Simulation summary

- Cl$_{6}$MgZr (No. 163): r2SCAN+rVV10 shifted to the HSE06 gap n$_{∞}$ 1.84, ion-clamped dielectric constant 3.40, n(589 nm) 1.89, birefringence in the long-wavelength limit 0.023, optical birefringence at 589 nm 0.025, V-number 26
- Cl$_{8}$CrRb$_{3}$Tl$_{3}$ (No. 12): r2SCAN+U+rVV10 hole band mass in a direction inclined at 4° to [100] 11 m_e, hole effective mass along [010] 30 m_e